Calculated properties

When wurtzite BP (+2.25% biaxial strain in (11-20), no Poisson relaxation) is calculated with DFT (PBEsol), the strain energy is 15.12 meV atom⁻¹ and the half-trace of the in-plane stress tensor (compression negative) is 9.578 GPa.